DFT results

* Cu/H-terminated diamond(110) interface: r²SCAN with HSE06 band edges (remark: this method failed its lab check) Schottky barrier to the conduction band 4.89 eV, Schottky barrier to the valence band 0.41 eV
* D0a Cu₃Al(001) on tetragonal Ga₂AsP(100) [zincblende (110)]: r²SCAN+rVV10 with HSE06 band edges (remark: this method failed a lab check: a barrier's change between two metals on one substrate) Schottky barrier to the conduction band 1.01 eV, Schottky barrier to the valence band 0.75 eV
* Pd(111) on Ga2O3(010) (β-gallia structure): r²SCAN+rVV10 with HSE06 band edges Schottky barrier to the conduction band 1.62 eV; vs experiment: Pd on Ga2O3 (β): Schottky barrier for electrons = 1.29 eV (single crystal, (010) face, 300 K, I-V)
* Cd(0001)/ZnO(101̄0) interface: r²SCAN+rVV10 with HSE06 band edges Schottky barrier to the conduction band 0.08 eV
* ScSi/AlSb(110) interface: r²SCAN with HSE06 band edges (remark: this method failed a lab check: a barrier's change between two contacts on one III–V crystal; this method failed a lab check: a barrier's change between two nitrides or other such compounds on Si or Ge) Schottky barrier to the conduction band 0.77 eV, Schottky barrier to the valence band 0.80 eV
* Pt₂Ga₃/O-terminated diamond(110) interface: r²SCAN with HSE06 band edges (remark: this method failed its lab check) Schottky barrier to the conduction band 3.48 eV, Schottky barrier to the valence band 1.82 eV
* hexagonal Ta₂AlC(0001) on cubic AgSbF₆(110): r²SCAN+rVV10 with HSE06 band edges (remark: this method failed a lab check: a barrier's change between two metals on one substrate) Schottky barrier to the conduction band 0.36 eV, Schottky barrier to the valence band 2.97 eV
* TiAl(101)/baddeleyite-type HfO₂(111) interface: r²SCAN+rVV10 with HSE06 band edges Schottky barrier to the conduction band 1.29 eV
* Fm-3m Pt(111) on Pnma SrCaGe(001): r²SCAN+rVV10 with HSE06 band edges (remark: this method failed a lab check: a barrier's change between two metals on one substrate) Schottky barrier to the conduction band 0.68 eV, Schottky barrier to the valence band 0.17 eV
* Hf₃Si₂/H-terminated diamond(110) interface: r²SCAN with HSE06 band edges (remark: this method failed its lab check) Schottky barrier to the conduction band 4.83 eV, Schottky barrier to the valence band 0.47 eV
* Bi(0001) on MgO(110) (rock salt structure): r²SCAN+rVV10 with HSE06 band edges Schottky barrier to the conduction band 3.57 eV
* amorphous In₀.₆Zn₀.₄O₁.₃ on top of GaN: r²SCAN with hybrid band edges (remark: a learned potential made the glass; this method failed a lab check: barrier for electrons) ΔE_c (In₀.₆Zn₀.₄O₁.₃ minus GaN) -1.506 eV
* amorphous HfO₂ on top of 4H-SiC: r²SCAN with hybrid band edges (remark: a learned potential made the glass; this method failed a lab check: barrier for electrons) ΔE_c (HfO₂ minus 4H-SiC) 1.055 eV; vs experiment: the interface of HfO2 with SiC (4H): conduction band offset = 1.1 eV (HfO2's edge is the higher)
* Lu/Ga₂AsP(001) interface: r²SCAN with HSE06 band edges (remark: this method failed a lab check: a barrier's change between two contacts on one III–V crystal; this method failed a lab check: a barrier's change between two nitrides or other such compounds on Si or Ge) Schottky barrier to the conduction band 0.48 eV, Schottky barrier to the valence band 1.32 eV
* IrGa/CdZnTe₂(001) interface: r²SCAN with HSE06 band edges (remark: this method failed its lab check) Schottky barrier to the conduction band 0.51 eV, Schottky barrier to the valence band 0.97 eV
* β-Mn-type Mo₃Al₂C(110) on cubic GaAs(110): r²SCAN+rVV10 with HSE06 band edges (remark: this method failed a lab check: a barrier's change between two metals on one substrate) Schottky barrier to the conduction band 0.60 eV, Schottky barrier to the valence band 0.70 eV
* VPd₂/diamond(110) interface: r²SCAN with HSE06 band edges (remark: this method failed its lab check) Schottky barrier to the conduction band 4.01 eV, Schottky barrier to the valence band 1.29 eV
* amorphous Sr0.7Tb0.3O1.15 on 4H-SiC: r²SCAN with hybrid band edges (remark: a learned potential made the glass; this method failed a lab check: barrier for electrons; 4f levels left out) ΔE_c (Sr₀.₇Tb₀.₃O₁.₁₅ minus 4H-SiC) -0.377 eV
* Mo/Si(110) interface: r²SCAN with HSE06 band edges Schottky barrier to the conduction band 0.43 eV, Schottky barrier to the valence band 0.68 eV; vs experiment: Mo on Si: Schottky barrier for electrons = 0.68 eV (n-type), Schottky barrier for holes = 0.42 eV (p-type diffused guard ring, heavily doped)
* TiIr/Si(001) interface: r²SCAN with HSE06 band edges (remark: this method failed its lab check) Schottky barrier to the conduction band 0.41 eV, Schottky barrier to the valence band 0.71 eV
* Cmcm TiSi2(010) on Imma Zn2SnO4(100) [spinel (110)]: r²SCAN+rVV10 with HSE06 band edges (remark: this method failed a lab check: a barrier's change between two metals on one substrate) Schottky barrier to the conduction band -0.21 eV, Schottky barrier to the valence band 3.02 eV
* Yb/Ga₂AsSb(001) interface: r²SCAN with HSE06 band edges (remark: this method failed a lab check: a barrier's change between two contacts on one III–V crystal; this method failed a lab check: a barrier's change between two nitrides or other such compounds on Si or Ge) Schottky barrier to the conduction band -0.14 eV, Schottky barrier to the valence band 0.55 eV
* cubic MgAu(100) on monoclinic MgMoO₄(110): r²SCAN+rVV10 with HSE06 band edges (remark: this method failed a lab check: a barrier's change between two metals on one substrate) Schottky barrier to the conduction band 0.52 eV, Schottky barrier to the valence band 4.59 eV
* Ti₃AlC₂/4H-SiC(0001̄) interface: r²SCAN with HSE06 band edges (remark: this method failed its lab check) Schottky barrier to the conduction band 0.55 eV, Schottky barrier to the valence band 2.59 eV